Simulation summary

In5GaN6 [P31m], (10-10) surface, 5.2 Å film | r²SCAN | electron affinity 4.65 eV
PbSnSi$_{4}$C$_{5}$Ge [Cm] | RPBE | density of states within about 0.4 eV of the Fermi level 0.131 states/eV per atom
BiSbTe$_{3}$ [P2/m], nanosheet, layer count 1 | optB88-vdW (remark: doubtful: it includes the strain energy of another functional's geometry) | energy of formation -0.09 eV/atom
Al$_{2}$YN$_{3}$ [Cmc2$_{1}$], neutral vacant nitrogen site (Va$_{N}$) (3-fold site), 36-atom cell, μ$_{i}$ = μ$_{i}$(pure element) | PET-OMat-S (machine-learned potential) | defect formation energy 3.74 eV
tin triphosphide (SnP$_{3}$) [R$\bar{3}$m], neutral vacant tin site (Va$_{Sn}$), 32-atom host supercell | PBEsol | mean outward shift of the defect site's first shell of neighbours 0.017 Å | largest shift of a host atom 0.070 Å
Ga$_{2}$SeS [P6$_{3}$mc], nanosheet, thickness of 2 layers | HSE06@PBE (remark: doubtful) | electron affinity 3.94 eV
Ni$_{2}$GeSi [P2$_{1}$] | SevenNet-0 (machine-learned potential) | shear modulus (Hill average) 21.88 GPa | Young's modulus (Hill average) 62.76 GPa
HfZrSe4 [Pc] | PBE | mean distance from Zr to its 7 nearest neighbours 2.774 Å
Zn$_{3}$MgGe$_{2}$Si$_{2}$N$_{8}$ [P1] | PBEsol+D3 (remark: doubtful) | hole mass (harmonic mean over directions) 1.417 m_e
Ti$_{4}$HfN$_{5}$ [Immm] | RPBE | volume 10.3 Å³/atom
CsMn2P2 [I4/mmm], neutral P vacancy, 25-atom cell | vdW-DF | density of states within about 0.4 eV of the Fermi level 0.660 states/eV per atom | spin polarisation near the Fermi level -52.92 % | net spin moment of the cell 19.86 μB | largest spin moment on one atom 2.588 μB
Ga$_{4}$PAsSb$_{2}$ [Cm], (010) surface plane, 4.1-Å-thick slab | RPBE | electron affinity 3.37 eV
CsK3Cl4 [Pm-3m] | PBE | transverse speed of sound in a polycrystal 1.874 km/s | elastic Debye temperature 187.8 K
GeSi$_{2}$N$_{4}$ [I$\bar{4}$2d], boron-on-silicon substitution (B$_{Si}$), 1 in every 8 substituted | PBE+D3(BJ) | net spin moment of the cell 0.993 μB | largest spin moment on one atom 0.091 μB
AlGa$_{2}$P$_{2}$As [P3m1], (11$\bar{2}$0) surface plane, 7.8-Å-thick slab | HSE06@PBE | electron affinity 3.94 eV
reidite (ZrSiO4) [I41/a], (001) surface, 7.8 Å film | PBE | ionization energy 7.52 eV
cubic STO [Pm$\bar{3}$m] | HSEsol | calculated band gap 3.30 eV; vs observed: band gap 3.2 eV (cubic perovskite)
InGaZnO4 [R3m], neutral O vacancy (next to 1 Ga), under +0.8% of biaxial strain in the (0001) plane (on the ordered crystal's own axes), 28-atom cell | PBE0@PBE | calculated widest gap near the Fermi level 1.664 eV | calculated gap between filled and empty levels 1.447 eV; vs observed: undoped InGaZnO4 (phase not stated): band gap 3.4 eV
CaSrSi$_{4}$ [P2/c] | PBEsol | volume 21.2 Å³/atom
Sn$_{2}$SSe [Pmc2$_{1}$], nanosheet, layer count 1 | rev-vdW-DF2 | cleavage energy 0.50 J/m2
AlScN$_{2}$ [R$\bar{3}$m], neutral aluminum-on-scandium antisite (Al$_{Sc}$), +2% equibiaxial strain in (0001) ∥ cubic {111}, supercell size: 32 atoms | LDA | mean outward shift of the defect site's first shell of neighbours -0.066 Å | largest shift of a host atom 0.083 Å
CdZn3SO3 [Pm] | PBE+U | hole mass (harmonic mean over directions) 0.461 m_e
NiRuHf$_{2}$ [P4/mmm] | PBE | density of states within about 0.2 eV of the Fermi level 0.735 states/eV per atom | shear modulus (Hill average) 65.47 GPa | Young's modulus (Hill average) 174.3 GPa | elastic constant C11 284.2 GPa | elastic constant C12 115.6 GPa | elastic constant C13 127.0 GPa
Si$_{3}$Ge$_{3}$N$_{8}$ [R3], neutral vacant nitrogen site (Va$_{N}$) (next to 3 Ge), 28-atom host supercell | HSE06 | calculated gap between filled and empty levels 0.000 eV | net spin moment of the cell 0.998 μB | largest spin moment on one atom 0.131 μB
ZnSnSe$_{2}$ [R3m] | PBE+D3(BJ) (remark: without LO-TO splitting) | top optical phonon 240 cm-1
In5NP2As2 [R3m], (11-20) surface, 4.2 Å film | RPBE | calculated band gap 1.70 eV
Cd2SiO4 [Imma] | PBEsol | volume 11.9 Å³/atom
GaInSeTe [P3m1], nanosheet, layer count 1 | PBE+D3(BJ) | mean distance to the nearest neighbour 2.648 Å | height between the outermost atoms 5.203 Å | lattice constant a 4.054 Å
aluminum oxide (Al$_{2}$O$_{3}$) [R3m], (11$\bar{2}$0) surface plane, 4.5-Å-thick slab | PBEsol | electron affinity 3.55 eV; vs observed: Al2O3 (amorphous): electron affinity 3 eV
MoWTaP$_{3}$ [P3m1] | r²SCAN (remark: doubtful: it includes the strain energy of another functional's geometry) | energy of formation -0.70 eV/atom
ZnSiP2 [R3m], (11-20) surface, 7.6 Å film | PBEsol | calculated smallest direct gap 0.844 eV; vs observed: bulk ZnSiP2 (I-42d): smallest direct gap 2.96 eV (300 K, electroreflectance)
NbTaY$_{2}$O$_{8}$ [C2], phosphorus-on-oxygen substitution (P$_{O}$) (site 4 of 4), 1 in every 16 substituted | r2SCAN+rVV10 (remark: doubtful: it includes the strain energy of another functional's geometry) | substitution energy 7.78 eV